Sr2CaRuSe6 [I4/m] | mBEEF | formation enthalpy: -1.19 eV atom⁻¹
ZnSm2Y [#99], lattice parameters set to MgSm2Y values | PET-OMat-S (machine-learned potential) (remark: without LO-TO splitting) | maximum zone-center phonon frequency (no LO-TO splitting): 116 cm⁻¹